Simulation summary

compound  space group  case  functional  remark  result
A7 P  R-3m  r2SCAN structure  HSE06 + Boltzmann transport with a constant relaxation time  the same calculation in r2SCAN missed its lab check on Hall coefficients for a constant mean free path; without dispersion, so weakly bound layers or chains may lie too far apart; the mean Hall coefficient's sign depends on the scattering that is assumed  ordinary weak-field Hall coefficient at 295 K (negative if electron-like) (field along a) 34.9 ×10⁻¹⁰ m³/C; ordinary weak-field Hall coefficient at 295 K (negative if electron-like) (field along c) 19.6 ×10⁻¹⁰ m³/C; ordinary weak-field Hall coefficient at 295 K (negative if electron-like) (averaged over directions) 29.8 ×10⁻¹⁰ m³/C
a-Si3N4 slab terminated by NH2 (4.3 nm⁻²) and NH (4.3 nm⁻²)  -  reaction N-H* + Ru(EtCp)(dmpd) → N-Ru(dmpd)* + EtCpH (Ru(EtCp)(dmpd) = (2,4-dimethylpentadienyl)(ethylcyclopentadienyl)ruthenium), 1.16 nm² cell  ωB97M-V//r2SCAN+rVV10  r2SCAN+rVV10 missed its lab check on barriers; crowded by its periodic images; its edge-sharing tetrahedra may be unusually reactive; one patch of a glass that a learned potential made; the slab has a lower form  activation barrier (from the adsorbed state) 2.54 eV; transition-state energy (relative to the separated reactants) 1.44 eV
thermal atomic layer deposition of Mo on Mo(110) from MoOCl3 and HCHO, with MoOCl3 dosed first  -  doses: 10 Pa for 2 s then 100 Pa for 10 s, with 5 s purges  a mean-field microkinetic model on optB88-vdW//rev-vdW-DF2 (worse than guessing on published processes)  this model missed its lab check; saturation is unsure, as dense layers rebuild the surface; no growth of Mo, with solid C favoured; that may be false, as this functional puts deposition too far uphill; the outcome rests on a by-product's vapour pressure, which is very unsure  net Mo growth per cycle (100 °C) 0.00 atoms/nm²
alpha-Ga2O3  -  substitutional magnesium impurity at the gallium site (Mg_Ga), charge -1  r²SCAN  -  on-site force constant of Mg (softest direction) 11.3 eV/Å²; on-site force constant of Mg (intermediate direction) 13.9 eV/Å²; on-site force constant of Mg (stiffest direction) 13.9 eV/Å²
low-density a-InGaZnO4 (ρ = 5.24 g/cm³)  -  In atom (bonded to 5 O; 3.33 Å from the defect) at interstitial H (charge -1; as H on metal; nearest metals Zn at 1.8 Å, In at 1.9 Å, Zn at 2.7 Å, Ga at 2.7 Å and In at 2.8 Å)  HSE06 on r2SCAN geometries  such values missed their lab check, which had only other elements; a learned potential made the glass; usually not the lowest form at this charge; includes a lasting rearrangement of the glass  quadrupole coupling C_Q of ¹¹⁵In -250 MHz
hexagonal Ru  P63/mmc  Mo on Ru's site at the top of the slip by 1/3[1-100] on (0001)  RPBE on r2SCAN geometries  not checked against measurements; the reference site may not be converged  segregation energy (on the site nearest the fault plane, negative if bound) -0.071 eV
fluorinated wurtzite ZnO(10-10), with 11.9 F per nm²  -  reaction Zn* + F* + SiH4(g) → ZnH* + SiH3F(g) at a top Zn atom (originally bonded to 4 F and 1 O), 1.34 nm² cell  rev-vdW-DF2//r2SCAN+rVV10  not checked against measurements; a state may be metastable; the surface is metastable, as it has a lower form  reaction energy of the ligand's uptake -0.18 eV
diamond cubic Si  Fd-3m  S on Si's site next to interstitial Cl, charge +1, Cs symmetry, atom: the defect's S, with 3 Si and 1 Cl as neighbours  r²SCAN  -  on-site force constant (stiffest axis, with all other atoms held) 11.1 eV/Å²; on-site force constant (middle axis, with all other atoms held) 7.93 eV/Å²; on-site force constant (softest axis, with all other atoms held) 7.65 eV/Å²
hydroxylated α-cristobalite SiO2(101) (single silanols, 4.9 OH/nm²)  -  band of the C-H stretch of CH2 bonded to C and N (the lower in wavenumber of 2 such; one mode per cell) at the reacting site after the step O-H* + Hf(NEtMe)4 → O-Hf(NEtMe)3* + HNEtMe, 1.6 nm² cell  r2SCAN+rVV10  not checked against measurements; the product may have lower forms  infrared intensity (per cell, field normal to the surface) 1.5 km/mol
gaseous GaMe3(NH3)  -  name: amminetrimethylgallium  binary-encounter-Bethe (BEB) theory on Hartree-Fock orbitals with an ωB97M-V threshold  not checked against measurements  total electron-impact ionization cross section at 70 eV 15.8 Å²; total electron-impact ionization cross section at 100 eV 15.3 Å²; total electron-impact ionization cross section at 200 eV 12.2 Å²; total electron-impact ionization cross section at 500 eV 7.31 Å²; total electron-impact ionization cross section at 1000 eV 4.51 Å²
cubic W  Im-3m  in compression along [100], other stresses relaxed  r²SCAN  -  transverse strain (along [010], at 10.9% compressive strain) 4.0 %; transverse strain (along [010], at 12% compressive strain) 4.8 %; transverse strain (along [010], at 14% compressive strain) 7.1 %
amorphous oxide with a metal composition of In:Ga:Zn = 1:1:4  -  O atom (of a hydroxyl; neighbours Zn at 2.16 Å (which has 5 O), In at 2.20 Å (6 O), In at 2.26 Å (6 O); H at 0.977 Å; 0.98 Å from the defect) at interstitial H (charge +1; as a hydroxyl; nearest metals Zn at 2.5 Å, Zn at 2.5 Å, In at 2.6 Å, Zn at 2.7 Å and In at 2.7 Å), 1 eV broadening, energy scale calibrated to ZnO's measured peak  LAK with a full core hole on r2SCAN geometries  such values missed their lab check; a learned potential made the glass; includes a lasting rearrangement of the glass  onset of the O K-edge absorption (where the cross-section reaches 0.25 Mb) 533.33 eV; centroid of the O K-edge absorption (over 528 to 548 eV) 539.25 eV; peak energy of the O K-edge absorption (1st of 2 peaks) 535.5 eV; peak energy of the O K-edge absorption (2nd of 2 peaks) 539.6 eV
phosphosilicate glass with one P to eight Si (modelled as Si32P4O74)  -  reaction Si-O + H2O → Si-OH + H-O of one molecule with one Si-O bond, at one 1.63 Å bond picked for a low transition state, with the attacked Si bonded to 4 O, and the leaving O to 2 Si at an angle of 126° to the bond  r2SCAN+rVV10  this method missed its lab check on reaction energies; the glass is a bond-switching model  free energy of reaction (each gas at 1 bar, 25 °C) 0.02 eV; free energy of reaction (each gas at 1 bar, 400 °C) 0.63 eV; free energy of reaction (each gas at 1 bar, 900 °C) 1.41 eV
free pair of neutral fluorine and rubidium atoms  -  lowest electronic state found  scalar-relativistic r2SCAN  -  highest occupied orbital energy (0.15 Å apart) -4.28 eV; highest occupied orbital energy (0.2 Å apart) -4.19 eV; highest occupied orbital energy (0.25 Å apart) -4.26 eV; highest occupied orbital energy (0.3 Å apart) -3.66 eV; highest occupied orbital energy (0.35 Å apart) -4.26 eV; highest occupied orbital energy (0.4 Å apart) -4.48 eV
GaN  -  scandium-vacancy pair (Sc_Ga–V_N), net spin 1 μB at charge +2 and 0 μB at charge +1  HSE  such energies were too low in their lab check  vertical emission energy if radiative (electron capture at charge +2) 1.94 eV; vertical photoionization energy (hole release from charge +2) 1.27 eV
L12 Al3Lu  -  -  r2SCAN + Boltzmann transport  this method missed its lab check  electron mean free path at 295 K, as ρλ over the phonon-limited resistivity 19.6 nm; current-weighted electron mean free path at 295 K 21.0 nm